Computed values

crystal & space group & case & theory & result \\
\hline
CuBSeS & P-4 & - & r2SCAN & formation energy -0.31 eV/atom \\
C$_4$H$_5$BrClN$_3$ & P-1 & 1 GPa & r2SCAN+D3(BJ) & calculated smallest direct gap 2.511 eV \\